Mg2Cd2TeSe3 (space group No. 5), (101) surface plane / r2SCAN+rVV10 / surface energy σ 0.5 J/m2
La6Zn2O10(O2) (space group No. 8), (22-1) surface plane / DFT-r2SCAN / surface energy σ 0.9 J/m2
TeSe5 (space group No. 5), (100) surface plane / r2SCAN+rVV10 / surface energy σ 0.2 J/m2
Ni5InAl2 (space group No. 65), (010) surface plane, spin polarisation off / DFT-r2SCAN / surface energy σ 1.7 J/m2
pyrochlore Lu2Ti2O7, (111) surface plane / DFT-r2SCAN (remark: may be polar) / surface energy σ 1.5 J/m2
CaNi2As2 (space group No. 139), (102) surface plane, spin polarisation off / r2SCAN+rVV10 / surface energy σ 1.0 J/m2
Ta5W4 (space group No. 139), (112) surface plane / DFT-r2SCAN / surface energy σ 3.1 J/m2
Sr3In2(PO4)4 (space group No. 14), (110) surface plane / DFT-r2SCAN (remark: may be polar) / surface energy σ 0.9 J/m2